Computed values

amorphous HfO2 sandwiched between TiN(001) electrodes with 5.2 additional O atoms/nm², Hf atom (bonded to 7 O at 2.07 to 2.36 Å; 2.9 Å from the defect's centre; 2.7 Å into the amorphous HfO2 from the electrode's outer plane) at O on N's site (in the electrode's outer plane) in a stack by PBEsol ΔSCF on r2SCAN geometries (remark: atoms' shifts narrowly missed their lab check; one small model of the interface; the stack has a lower, rebuilt form; the frozen core made Hf's shifts 21% too large in test molecules) -> core-level Hf 4f binding-energy shift (relative to the same atom without the defect) 0.02 eV, initial-state part of the Hf 4f shift (relative to the same atom without the defect) 0.04 eV, final-state (screening) part of the Hf 4f shift (relative to the same atom without the defect) -0.02 eV
baddeleyite-type HfO2, complex of O-site N and a vacant O site, charge +3, on the O site with 3 Hf at 2.04 to 2.14 Å, atom: Hf with 5 O at 2.06 to 2.16 Å and 1 N at 2.15 Å, 2.2 Å from the defect by PBEsol ΔSCF on r2SCAN geometries (remark: such values missed their lab check, which had only other elements; the frozen core may make Hf's shifts 10 to 20% too large) -> core-level Hf 4f binding-energy shift (relative to the perfect crystal) 0.47 eV
monoclinic HfO2(001) film on an amorphous SiO2 substrate, Hf atom (bonded to 6 O at 2.02 to 2.32 Å and 1 Hf at 3.73 Å; 2.1 Å from the defect's centre; 1.4 Å into the monoclinic HfO2 from the interface) at an O vacancy (charge 0; 1.8 Å into the monoclinic HfO2 from the interface) in a stack by PBEsol ΔSCF on HSE06 geometries (remark: atoms' shifts narrowly missed their lab check; one small model of the interface; the frozen core made Hf's shifts 21% too large in test molecules) -> core-level Hf 4f binding-energy shift (relative to the mean line inside the monoclinic HfO2 without the defect) -0.26 eV, initial-state part of the Hf 4f shift (relative to the mean line inside the monoclinic HfO2 without the defect) 0.14 eV, final-state (screening) part of the Hf 4f shift (relative to the mean line inside the monoclinic HfO2 without the defect) -0.40 eV
amorphous HfO2 and amorphous SiO2 between TiN(001) electrodes with 1.7 more O per nm², Hf atom (bonded to 6 O at 2.00 to 2.25 Å; bonded to the added O; 2.9 Å into the amorphous HfO2 from the electrode's outer plane) at interstitial O (2.0 Å into the amorphous HfO2 from the electrode's outer plane) in a stack by PBEsol ΔSCF on r2SCAN geometries (remark: atoms' shifts narrowly missed their lab check; one small model of the interface; includes a wider rearrangement of the stack; atoms move off their sites; without the defect, a final state screened by an electron from the metal, up to 1 eV under the poorly screened one; the frozen core made Hf's shifts 21% too large in test molecules) -> core-level Hf 4f binding-energy shift (relative to the same atom without the defect) 0.09 eV, initial-state part of the Hf 4f shift (relative to the same atom without the defect) -0.25 eV, final-state (screening) part of the Hf 4f shift (relative to the same atom without the defect) 0.34 eV
monoclinic HfZrO4 (space group Pc), complex of O-site C and O-site F, polar orthorhombic phase, Hf and Zr in alternate (001) planes, charge -1, on the O site with 2 Hf at 2.12 to 2.24 Å and 2 Zr at 2.15 to 2.26 Å and the O site with 2 Zr at 2.03 to 2.16 Å and 1 Hf at 2.13 Å, atom: Hf with 5 O at 2.08 to 2.20 Å, 1 C at 2.15 Å and 1 F at 2.27 Å, 2.1 Å from the defect by r2SCAN ΔSCF (remark: such values missed their lab check, which had only other elements; the frozen core may make Hf's shifts 10 to 20% too large) -> core-level Hf 4f binding-energy shift (relative to the perfect crystal) -0.83 eV, initial-state part of the Hf 4f shift (relative to the perfect crystal) -0.56 eV, final-state (screening) part of the Hf 4f shift (relative to the perfect crystal) -0.27 eV
a-HfO2 on a-Al2O3, Hf atom (bonded to 7 O at 2.05 to 2.37 Å; 2.9 Å from the defect's centre; 3.1 Å into the amorphous HfO2 from the interface) at an O vacancy (charge +1; spin moment 1 μB; 1.7 Å into the amorphous HfO2 from the interface) in a stack by PBEsol ΔSCF on HSE06 geometries (remark: atoms' shifts narrowly missed their lab check; one small model of the interface; the mean of any spin-split line; includes a wider rearrangement of the stack; the carrier is trapped on other atoms nearby; includes a move of the unpaired electrons, which photoemission may not show; the frozen core made Hf's shifts 21% too large in test molecules) -> core-level Hf 4f binding-energy shift (relative to the same atom without the defect) -0.18 eV
HfO2 on SiO2/Si(110), Hf atom (bonded to 7 O at 2.03 to 2.51 Å; 4.1 Å into the amorphous HfO2 from the SiO2/HfO2 interface nearest the channel's upper face) in a stack by r2SCAN ΔSCF on HSE06 geometries (remark: atoms' shifts narrowly missed their lab check; one small model of the interface; a final state kept from drawing electrons into an empty level; the frozen core made Hf's shifts 21% too large in test molecules) -> core-level Hf 4f binding-energy shift (relative to the mean line inside the amorphous HfO2) 0.01 eV
c-In2O3, complex of In-site Hf and an O interstitial, charge +1, on the In site with 6 O at 2.13 to 2.23 Å, atom: Hf with 7 O at 2.08 to 2.19 Å, part of the defect by HSE06 ΔSCF on r2SCAN geometries (remark: such values missed their lab check, which had only other elements; the frozen core may make Hf's shifts 10 to 20% too large) -> core-level Hf 4f binding-energy shift (relative to Hf on In's site at charge +1) -0.16 eV